Computed values

At the r2SCAN+rVV10 level, rhombohedral CsNaPb₂I₆ (space group R3) shows a d_NN(Pb–I) of 3.16 Å, a d_NN(Na–I) of 3.27 Å and a d_NN(Cs–I) of 3.69 Å.